DFT results

DFT-r2SCAN run on BaNa4O3 (R-3) finished: crystal density = 3.62 g/cc, cohesive energy per atom = 3.51 eV/atom
DFT-r2SCAN run on Ca26PdS27 (I4/mmm) finished: crystal density = 2.70 g/cc, formation energy with respect to competing phases = 36 meV per atom, cohesive energy per atom = 4.91 eV/atom
r2SCAN+rVV10 run on CdCl4Tl2 (P21/m) finished: crystal density = 5.25 g/cc, formation energy with respect to competing phases = 76 meV per atom, cohesive energy per atom = 2.87 eV/atom
DFT-r2SCAN run on CdPbSb2As4P8 (Pnma) finished: crystal density = 4.56 g/cc, formation energy with respect to competing phases = 59 meV per atom, cohesive energy per atom = 2.99 eV/atom
DFT-r2SCAN run on Tl2BeSiO4 (R3) finished: crystal density = 7.99 g/cc, formation energy with respect to competing phases = 61 meV per atom, cohesive energy per atom = 5.14 eV/atom
r2SCAN+rVV10 run on ClIn (Fm-3m) finished: crystal density = 3.96 g/cc, cohesive energy per atom = 2.89 eV/atom [measured: ClIn (P213): density = 4.2 g/cm³, cohesive energy = 2.95 eV per atom]
DFT-r2SCAN run on Al2Si2Tb (P-3m1) finished: crystal density = 4.46 g/cc, formation energy with respect to competing phases = -9 meV per atom, electronic density of states at the Fermi level N(EF) = 0.31 per eV per atom
DFT-r2SCAN run on C15 Pd2Sr finished: crystal density = 8.23 g/cc, formation energy with respect to competing phases = -63 meV per atom, cohesive energy per atom = 3.99 eV/atom, electronic density of states at the Fermi level N(EF) = 0.32 per eV per atom [measured: density = 8.474 g/cm³ (Cu2Mg type (C15))]